Simulation summary

1. MoAs (space group P-6m2, no. 187): r2SCAN shortest Mo–As distance 2.55 Å
2. Ca2ScCrO6 (space group P21/c): r²SCAN+U shortest Cr–O distance 1.82 Å, shortest Sc–O distance 2.06 Å, shortest Ca–O distance 2.33 Å